Calculations on the band of the symmetric Si-C stretch of CH3 bonded to Si (mixed with the symmetric Si-O stretch of O bonded to two Si; one mode per cell) at the reacting site before the step O-SiMe3* + Al2Me6 → O-Al2Me5* + SiMe4 (earlier: SiMe3(NMe2) binds at O-H and loses NMe2 as HNMe2) on α-cristobalite SiO2(101) surface with 4.9 single silanol groups per nm² (cell area 1.6 nm²) with PBEsol yield a mean length of the stretching bonds of 1.864 Å.
Calculations on the band of the O-H stretch of weakly hydrogen-bonded OH bonded to two Hf (one mode per cell) at the reacting site before the step O-H* + (O)2HfCl2* → (O)3HfCl* + HCl (earlier: HfCl4 binds at O-H and loses Cl as HCl, then the grafted group loses Cl as HCl to another O-H; one surface proton had also moved) on hydroxylated monoclinic HfO2(001), with 7.6 bridging OH per nm² (1.1 nm² cell) with PBEsol yield a mean length of the stretching bonds of 0.976 Å.